{"formula": "As6F4Hf3O19", "sg": "P1", "xc": "r²SCAN+rVV10", "calculated direct band gap [eV]": 4.96}
{"formula": "Rb2Nb3Tc3Te6", "sg": "Pm", "xc": "HSE06 hybrid DFT", "calculated direct band gap [eV]": 0.59}